First-principles data

compound	case	method	remark	Arrhenius activation energy of desorption of the gaseous product (250 °C) [eV]	log10 of the rate constant of desorption of the gaseous product in s⁻¹ (250 °C)
amorphous SiO$_{2}$ film surface with an areal OH density of 4.1/nm²	reaction O-H* + Hf(MeCp)2Me2 → O-Hf(MeCp)2Me* + CH4 (Hf(MeCp)2Me2 = dimethylbis(methylcyclopentadienyl)hafnium) at a full inhibitor layer of acetic acid (bound by AcOH + OH* → C2H3O2* + H2O; 3.4 per nm²), less one molecule per cell,, in-plane cell area 1.45 nm², pressure of the gas 10 Pa	transition-state theory on HSE06-D3(BJ)//r²SCAN+rVV10	not checked against measurements; one patch of a glass that a learned potential made; the separated products may be too high; the slab has a lower form; with estimated vibrations	0.12	11.8